Computed values

Compound & System & Method & Remark & Result \\
\hline
4H-silicon carbide & cobalt atom occupying a silicon lattice site, 4H polytype, charge 0, spin 1/2, on the hexagonal site of Si, about Cs symmetry, nucleus: C with 3 Si at 1.85 Å and 1 Co at 1.96 Å, 1.96 Å from the atom with the most spin & HSE06 hybrid DFT & may be spin-contaminated & isotropic ¹³C hyperfine coupling a 33.6 MHz; axial ¹³C hyperfine coupling b (A∥ = a + 2b) 10.8 MHz; net spin on the atom (in its Voronoi cell) 0.079 electrons; net s spin on the atom (in its PAW sphere) 0.005 electrons; net p spin on the atom (in its PAW sphere) 0.029 electrons \\
oxygen vacancy with incorporated fluorine near the interface between amorphous Al2O3 and the amorphous InGaZnO4 beneath it & 5.1 Å into the amorphous Al2O3 from interface 1 & r2SCAN meta-GGA & one site in one model; a nearby site is lower; a lower state of another sort isn't counted; a lower structure may be missing; not checked against measurements & passivation reaction energy (negative if exothermic) exchanging atoms with F2 molecules (Fermi level at mid-gap of amorphous InGaZnO4) -4.63 eV; passivation reaction energy (negative if exothermic) from HF, releasing 1/2 H2 (Fermi level at mid-gap of amorphous InGaZnO4) -1.81 eV \\
the second transition state in the aqueous cleavage of the Si-Br bond of SiH2(SiH3)-Br (a cluster model of silicon after a halogen's etch) by water & 3 further explicit waters, in pure water, associative path; at this point: Si-Br breaks and H transfer & B3LYP-D4/C-PCM & - & Si-Br distance (bond to the leaving group) 2.887 Å; magnitude of the imaginary frequency 429 cm-1 \\
otherwise H-covered Ge(110) & band of the scissor of SiH2 bonded to Ge and Si (one mode per cell) at the reacting site after the step Si2H6(g) → Si2H5* + H* (at two bonded surface atoms (bare Ge and bare Ge)), 1.4 nm² cell & rev-vdW-DF2 & the product may have lower forms & harmonic wavenumber 877 cm-1 \\
gas-phase reaction Mn(OAc)2 → Mn(OAc) + OAc & - & a collision-limit estimate on r2SCAN-D4//PBE0-D3(BJ) & not checked against measurements; the functionals disagree widely & log10 of an upper bound on the high-pressure rate constant in s⁻¹ (200 °C) -27.6; log10 of an upper bound on the high-pressure rate constant in s⁻¹ (300 °C) -19.3; log10 of an upper bound on the high-pressure rate constant in s⁻¹ (400 °C) -13.4 \\
adlayer of EtCp on Al-terminated RuAl(100) & 1.07 nm² cell & optB88-vdW//rev-vdW-DF2 & not checked against measurements & mean formation energy per adsorbate (0.9 per nm², against CH4(g) and H2(g)) 5.67 eV; mean formation energy per adsorbate (1.9 per nm², against CH4(g) and H2(g)) 5.60 eV; mean formation energy per adsorbate (2.8 per nm², against CH4(g) and H2(g)) 5.59 eV; mean formation energy per adsorbate (3.7 per nm², against CH4(g) and H2(g)) 5.94 eV \\
a-InZnO (In:Zn = 1:2) & Zn atom (bonded to 4 O at 1.97 to 2.04 Å) (the lower in coupling of 2 such), defect-free, quenched sample 2 & r2SCAN with semicore states & such values missed their lab check; a learned potential made the glass & quadrupole coupling C_Q of ⁶⁷Zn -11.7 MHz \\
thermal ALD of Ni2Si on Ni-terminated δ-Ni2Si(100) (axes b < a < c) from Ni(dmap)2, then SiCl4, then H2 & doses: 10 Pa for 2 s then 100 Pa for 10 s then 100 Pa for 10 s, with 5 s purges, dmap: 1-dimethylamino-2-propoxide & a mean-field microkinetic model on RPBE//rev-vdW-DF2 (worse than guessing on published processes) & this model missed its lab check; growth from the precursor alone may be false; the model has no sink for the precursor's carbon, so any that stays limits growth; no growth of Ni2Si; that may be false, as this functional puts deposition too far uphill & net Ni growth per cycle (100 °C) 0.00 atoms/nm²; net Si growth per cycle (100 °C) 0.00 atoms/nm²; net Ni growth per cycle (400 °C) 0.056 atoms/nm²; net Si growth per cycle (400 °C) 0.028 atoms/nm² \\